Computed values

crystal	space group	method	formation energy [eV/atom]	observed
LuTaIr2	Fm-3m, cubic	DFT (r2SCAN)	-0.6	-
LiTlF4	P3, trigonal	DFT (r2SCAN)	-2.4	-
GdRhC6	P-3m1, trigonal	DFT (r2SCAN)	0.0	-
FeCrWO6	Cmmm, orthorhombic	DFT-PBE	-1.8	-
Li10Hg2S7	Fmm2	DFT (r2SCAN)	-1.2	-
Ra2CaMoO6	Fm-3m, cubic	hybrid DFT (HSE06)	-2.7	-
NiMnTe	F-43m	DFT (r2SCAN)	-0.3	-
Fe7RhH	Pmm2, orthorhombic	DFT (r2SCAN)	-0.1	-
Os2B3	P63/mmc, hexagonal	DFT-PBE	-0.2	-
BaC4O4	I4/mcm	PBE0	-1.2	-
SrCaF4	P21/m	DFT (r2SCAN)	-4.2	-
NaLu2HF6	C2/m, monoclinic	hybrid DFT (HSE06)	-3.5	-
diboron trioxide (B2O3)	P1, triclinic	r2SCAN0	-2.6	B2O3 (phase not stated): formation enthalpy -1272.8 kJ/mol, or -2.6383 eV/atom (298 K)
PbHfS3	Pnma, orthorhombic	DFT (r2SCAN)	-1.3	-
NbBr2Cl2	P-1	r2SCAN+D4	-1.3	-
Ra3CoO4	R-3c, rhombohedral	DFT (r2SCAN)	-2.3	-
arsenolite (arsenious oxide)	-	r2SCAN+rVV10	-1.3	formation enthalpy -657.06 kJ/mol (arsenolite, 298 K, electrochemical potential and calorimetry)
silver orthovanadate (Ag3VO4)	P-43n, cubic	DFT (r2SCAN)	-1.2	-
SrPb4S5	R-3m	r2SCAN+rVV10	-1.0	-
Li2Zr2CN2	R-3m, rhombohedral	DFT (r2SCAN)	-1.2	-
MnSnO4	P2/c, monoclinic	r2SCAN+rVV10	-2.0	-
Lu3Ru9Ga2B4	P6/mmm, hexagonal	DFT (r2SCAN)	-0.5	-
Na5Ag2Cl7	R-3m, rhombohedral	r2SCAN+rVV10	-1.7	-
TlReOCl5	Cc, monoclinic	r2SCAN+rVV10	-1.1	-
SrMnSb2	Pnma, orthorhombic	DFT-PBE	-0.5	-
Fe2SeI4	C2, monoclinic	DFT (r2SCAN)	-0.3	-
LiCd2AlS4	Pm, monoclinic	HSEsol	-1.0	-
CrMn2FeP4	Cc, monoclinic	DFT (r2SCAN)	-0.5	-
CdZnF4	I41/amd, tetragonal	DFT (r2SCAN)	-2.5	-
ScTa2Au2	I4/mmm, tetragonal	DFT (r2SCAN)	-0.2	-
VTc	Fd-3m	DFT (r2SCAN)	-0.3	-
La2AgAu2Al5	Ibam, orthorhombic	DFT (r2SCAN)	-0.7	-